compound  method  result
oxygen on a monolayer of Ru on Pd(111) at -2% strain  r2SCAN (our DFT code)  adsorption energy E_ads of O at 1/4 monolayer -3.11 eV
B jump along Si(0)-Si(2+)-O in model B of the SiO2/Si(001) interface (entry 20, with Si-Si distance 2.36 Å and Si-O-Si angle 142°)  HSE06 (VASP, on relaxed structures, arrangements: 3)  energy of formation relative to the atom in the silicon crystal 2.79 eV